Calculated properties

crystal & space group & case & theory & remark & magnetization M [μ_B/atom] & measured \\
\hline
Fe6GaAl & P4/mmm & - & HSE12s & - & 2.21 & - \\
Ni3O & No. 182 & on the lattice of Ni3N & GGA-PBEsol & - & 0.17 & - \\
Cs2LiRuC6N6 & No. 225 & - & GGA-PBEsol & - & 0.06 & - \\
Ti2Ag3 & No. 139 & at 15 GPa & HSEsol & - & 0.42 & - \\
cobalt & No. 225 & -3% uniaxial strain along [001], other dimensions held & GGA-PBEsol & - & 1.59 & unstrained Co (close-packed cubic, Fm-3m): saturation moment per atom 1.7 μB \\
Mn2Ti3AlS8 & No. 166 & - & GGA-PBEsol & - & 0.58 & - \\
Ti5Co4Al & No. 123 & -3% biaxial strain in the (110) plane & mBEEF & doubtful & 0.45 & - \\
HgVS2 & No. 26 & spins alternating (100) planes & HISS & - & 0.00 & - \\